Simulation summary

r2SCAN run on Ag₆ZnSb (P4/mmm) finished: ε_1 at 633 nm = -16, dielectric loss factor ε″ at 633 nm wavelength = 11
r2SCAN run on Sc₆PdGe₂ (P6̄2m) finished: ε_1 at 633 nm = 2.8, dielectric loss factor ε″ at 633 nm wavelength = 11
r2SCAN run on Mo₅Pt₃ (Cmmm) finished: ε_1 at 633 nm = -6.9, dielectric loss factor ε″ at 633 nm wavelength = 34
r2SCAN run on Y₃PtGa₃Ge₂ (P6̄2m) finished: ε_1 at 633 nm = 8.8, dielectric loss factor ε″ at 633 nm wavelength = 23
r2SCAN+rVV10 run on Mg₂InBi (P4/mmm) finished: ε_1 at 633 nm = -11, dielectric loss factor ε″ at 633 nm wavelength = 22
r2SCAN run on Co2Rh3 (C2/m) finished: ε_1 at 633 nm = -23, dielectric loss factor ε″ at 633 nm wavelength = 31
r2SCAN run on Sc₄CoAl₃ (P4/mmm) finished: ε_1 at 633 nm = 4.1, dielectric loss factor ε″ at 633 nm wavelength = 23
r2SCAN+rVV10 run on MgSb₃ (Pmm2) finished: ε_1 at 633 nm = 3.9, dielectric loss factor ε″ at 633 nm wavelength = 23
r2SCAN run on Sc2MgZrRh4 (R-3m) finished: ε_1 at 633 nm = -4.1, dielectric loss factor ε″ at 633 nm wavelength = 12
r2SCAN run on NbPd3Pt4 (I4/mmm) finished: ε_1 at 633 nm = -10, dielectric loss factor ε″ at 633 nm wavelength = 32
r2SCAN run on Mn₄GeC₂As (P6̄m2) finished: ε_1 at 633 nm = 5.6, dielectric loss factor ε″ at 633 nm wavelength = 21
r2SCAN run on ZrTi₃Sb₂As₂ (P3m1) finished: ε_1 at 633 nm = 4.6, dielectric loss factor ε″ at 633 nm wavelength = 19
r2SCAN run on Sr₂MgAu (Amm2) finished: ε_1 at 633 nm = -9.2, dielectric loss factor ε″ at 633 nm wavelength = 6.4
r2SCAN run on La₃PdAu₂Hg₂In (Amm2) finished: ε_1 at 633 nm = -8.0, dielectric loss factor ε″ at 633 nm wavelength = 15
r2SCAN run on Ca₂Ag₅Zn₄ (Fmmm) finished: ε_1 at 633 nm = -17, dielectric loss factor ε″ at 633 nm wavelength = 10
r2SCAN run on Y5HfN6 (C2/m) finished: ε_1 at 633 nm = 3.6, dielectric loss factor ε″ at 633 nm wavelength = 0.31